Within r²SCAN, the point defect Nb_{Zr} in ordered Hf1.5Zr0.5CS in P3m1 (1/4 substitution) is found to have a DOS near EF (about ±0.4 eV) of 0.245 states/eV per atom.

The point defect Au_{Ru} (site 4 of 4) in Ru4Rh in P-3m1 (Au doping level: 12.5%) was studied in TASK, where its DOS near EF (about ±0.4 eV) equals 0.877 states/eV per atom.

A neutral Ru-on-Sr antisite in SrRu2IrGa4 in R-3m (32-atom cell) was studied in r2SCAN+SOC, where its DOS near EF (about ±0.4 eV) equals 0.593 states/eV per atom.

ordered ZrW0.5Mo0.5S4 in Pmm2 was studied in HSE06+D3(BJ), where its DOS near EF (about ±0.4 eV) equals 0.349 states/eV per atom.